Computed values

At the PBEsol on HSE06 geometries level, a substitutional Y impurity at the Hf site neighboring a substitutional Ta impurity at the Hf site in ferroelectric orthorhombic hafnia (charge +1, spin 1/2, about C1 symmetry, nucleus: Ta with 7 O at 1.92 to 2.25 Å, part of the defect, 4.84 Å from the atom with the most spin) (remark: the electron may be partly the host's own) shows an atomic spin population (Voronoi partitioning) of 0.000 electrons.

At the r2SCAN on HSE06 geometries level, Mg on Si's site next to S on O's site in α-quartz SiO2 (P3221) (charge +1, spin 1/2, about C1 symmetry, nucleus: O with 1 Si at 1.59 Å and 1 Mg at 1.86 Å, 2.53 Å from the atom with the most spin) (remark: this charge is never the stable one) shows a quadrupolar coupling constant χ of oxygen-17 of 2.49 MHz and an atomic spin population (Voronoi partitioning) of 0.135 electrons.